{"compound": "Rh(111)-adsorbed BH2N(C(CH3)(NCH3))(CH3)", "method": "detailed balance with unit sticking on rev-vdW-DF2", "remark": "this method missed its lab check on binding energies; a lower, chelated state may have been missed", "log10 of the desorption rate constant in s⁻¹ at 400 °C": -1.8}
{"compound": "Ti(CH3)2Cp2 adsorbed on Si/Ti-terminated Ti5Si3(0001)", "method": "detailed balance with unit sticking on rev-vdW-DF2", "remark": "this method missed its lab check on binding energies; the program warned about an electronic state", "log10 of the desorption rate constant in s⁻¹ at 200 °C": -1.1, "log10 of the desorption rate constant in s⁻¹ at 300 °C": 2.2, "log10 of the desorption rate constant in s⁻¹ at 400 °C": 4.6}
{"compound": "CH3Br adsorbed on the (110) facet of Mo5Si3 with Si as the terminating layer", "method": "detailed balance with unit sticking on r²SCAN+rVV10//rev-vdW-DF2", "remark": "the same calculation in rev-vdW-DF2 missed its lab check on binding energies", "log10 of the desorption rate constant in s⁻¹ at 200 °C": 8.6, "log10 of the desorption rate constant in s⁻¹ at 300 °C": 9.7, "log10 of the desorption rate constant in s⁻¹ at 400 °C": 10.4}
{"compound": "EtCpH(ads) on Ir(100)", "system": "EtCpH: 1-ethylcyclopentadiene", "method": "detailed balance with unit sticking on rev-vdW-DF2", "remark": "this method missed its lab check on binding energies", "log10 of the desorption rate constant in s⁻¹ at 200 °C": -13.9, "log10 of the desorption rate constant in s⁻¹ at 300 °C": -8.1, "log10 of the desorption rate constant in s⁻¹ at 400 °C": -4.1}
{"compound": "SiH3Br adsorbed on Mo/Si-terminated tetragonal MoSi2(110)", "method": "detailed balance with unit sticking on RPBE//rev-vdW-DF2", "remark": "the same calculation in rev-vdW-DF2 missed its lab check on binding energies", "log10 of the desorption rate constant in s⁻¹ at 200 °C": 7.6, "log10 of the desorption rate constant in s⁻¹ at 300 °C": 9.1, "log10 of the desorption rate constant in s⁻¹ at 400 °C": 10.1}
{"compound": "Al(CH3CH(CH2)CH3)2I adsorbed on Al/Cu-terminated θ-CuAl2(101)", "method": "detailed balance with unit sticking on r²SCAN+rVV10//rev-vdW-DF2", "remark": "the same calculation in rev-vdW-DF2 missed its lab check on binding energies; some starts fell apart, so it may be short-lived", "log10 of the desorption rate constant in s⁻¹ at 200 °C": 0.9, "log10 of the desorption rate constant in s⁻¹ at 300 °C": 3.9, "log10 of the desorption rate constant in s⁻¹ at 400 °C": 5.9}
{"compound": "Al(N(CH3)2)I2 adsorbed on Al-terminated D023-ZrAl3(110)", "method": "detailed balance with unit sticking on RPBE//rev-vdW-DF2", "remark": "the same calculation in rev-vdW-DF2 missed its lab check on binding energies; some starts fell apart, so it may be short-lived", "log10 of the desorption rate constant in s⁻¹ at 200 °C": 3.4, "log10 of the desorption rate constant in s⁻¹ at 300 °C": 6.0, "log10 of the desorption rate constant in s⁻¹ at 400 °C": 7.9}
{"compound": "cyclo[CH2CH2CH2CH2CHCH](ads) on RuAl(110), Al/Ru-terminated", "method": "detailed balance with unit sticking on rev-vdW-DF2", "remark": "this method missed its lab check on binding energies", "log10 of the desorption rate constant in s⁻¹ at 200 °C": 3.6, "log10 of the desorption rate constant in s⁻¹ at 300 °C": 5.9, "log10 of the desorption rate constant in s⁻¹ at 400 °C": 7.5}
{"compound": "Al(CH3CH(CH2)CH3)2(CH2CHCH2) on Al-terminated Ni2Al3(10-11)", "method": "detailed balance with unit sticking on r²SCAN+rVV10//rev-vdW-DF2", "remark": "the same calculation in rev-vdW-DF2 missed its lab check on binding energies; some starts fell apart, so it may be short-lived", "log10 of the desorption rate constant in s⁻¹ at 200 °C": -7.5, "log10 of the desorption rate constant in s⁻¹ at 300 °C": -2.8, "log10 of the desorption rate constant in s⁻¹ at 400 °C": 0.5}
{"compound": "Al(dmap)(CH3)2 adsorbed on Al/Cu-terminated η2-CuAl(001) (axes b < c < a)", "system": "dmap: 1-dimethylamino-2-propoxide", "method": "detailed balance with unit sticking on optB88-vdW//rev-vdW-DF2", "remark": "the same calculation in rev-vdW-DF2 missed its lab check on binding energies", "log10 of the desorption rate constant in s⁻¹ at 200 °C": -1.0, "log10 of the desorption rate constant in s⁻¹ at 300 °C": 2.5, "log10 of the desorption rate constant in s⁻¹ at 400 °C": 5.0}
{"compound": "CH3CH(CH3)NH2 adsorbed on Al-terminated NiAl(100)", "method": "detailed balance with unit sticking on optB88-vdW//rev-vdW-DF2", "remark": "the same calculation in rev-vdW-DF2 missed its lab check on binding energies", "log10 of the desorption rate constant in s⁻¹ at 200 °C": 1.2, "log10 of the desorption rate constant in s⁻¹ at 300 °C": 3.9, "log10 of the desorption rate constant in s⁻¹ at 400 °C": 5.8}
{"compound": "Al(C2H5)2Cl on Al/Rh-terminated RhAl(110)", "method": "detailed balance with unit sticking on optB88-vdW//rev-vdW-DF2", "remark": "the same calculation in rev-vdW-DF2 missed its lab check on binding energies", "log10 of the desorption rate constant in s⁻¹ at 200 °C": 0.2}
{"compound": "SiH3CH2CHCH2 on Co/Si-terminated CoSi2(110)", "method": "detailed balance with unit sticking on r²SCAN+rVV10//rev-vdW-DF2", "remark": "the same calculation in rev-vdW-DF2 missed its lab check on binding energies", "log10 of the desorption rate constant in s⁻¹ at 200 °C": 2.5, "log10 of the desorption rate constant in s⁻¹ at 300 °C": 5.2, "log10 of the desorption rate constant in s⁻¹ at 400 °C": 7.1}
{"compound": "HMe-amd adsorbed on Ni/Si-terminated NiSi(010) (axes b < a < c)", "system": "HMe-amd: N,N'-dimethylacetamidine", "method": "detailed balance with unit sticking on optB88-vdW//rev-vdW-DF2", "remark": "the same calculation in rev-vdW-DF2 missed its lab check on binding energies", "log10 of the desorption rate constant in s⁻¹ at 200 °C": -4.3, "log10 of the desorption rate constant in s⁻¹ at 300 °C": -0.1, "log10 of the desorption rate constant in s⁻¹ at 400 °C": 2.9}
{"compound": "adsorbed CH3CH(CH3)OH on Pt(111)", "method": "detailed balance with unit sticking on r²SCAN+rVV10//rev-vdW-DF2", "remark": "the same calculation in rev-vdW-DF2 missed its lab check on binding energies", "log10 of the desorption rate constant in s⁻¹ at 200 °C": 6.9, "log10 of the desorption rate constant in s⁻¹ at 300 °C": 8.5, "log10 of the desorption rate constant in s⁻¹ at 400 °C": 9.6}
{"compound": "HBr* on ScSi(010) (Sc/Si termination, cell with c < a < b)", "method": "detailed balance with unit sticking on r²SCAN+rVV10//rev-vdW-DF2", "remark": "the same calculation in rev-vdW-DF2 missed its lab check on binding energies; some starts fell apart, so it may be short-lived", "log10 of the desorption rate constant in s⁻¹ at 200 °C": 10.0, "log10 of the desorption rate constant in s⁻¹ at 300 °C": 10.7, "log10 of the desorption rate constant in s⁻¹ at 400 °C": 11.2}
{"compound": "HfF3 on Hf/N-terminated HfN(100)", "method": "detailed balance with unit sticking on rev-vdW-DF2", "remark": "this method missed its lab check on binding energies", "log10 of the desorption rate constant in s⁻¹ at 200 °C": -19.8, "log10 of the desorption rate constant in s⁻¹ at 300 °C": -13.3, "log10 of the desorption rate constant in s⁻¹ at 400 °C": -8.7}
{"compound": "Al(CH3CH(CH2)CH3)2(Me-amd)(ads) on IrAl(110) (Al/Ir termination)", "system": "Me-amd: N,N'-dimethylacetamidinate", "method": "detailed balance with unit sticking on r²SCAN+rVV10//rev-vdW-DF2", "remark": "the same calculation in rev-vdW-DF2 missed its lab check on binding energies", "log10 of the desorption rate constant in s⁻¹ at 300 °C": -1.8, "log10 of the desorption rate constant in s⁻¹ at 400 °C": 1.6}